MS-PBEl gives In3Al3P5Bi in #8 (remark: doubtful: it includes the strain energy of another functional's geometry) a formation energy per atom of -0.30 eV/atom. rev-vdW-DF2 predicts that SnGaHf4N2 in #187 (remark: doubtful: it includes the strain energy of another functional's geometry) has a formation energy per atom of -1.23 eV/atom.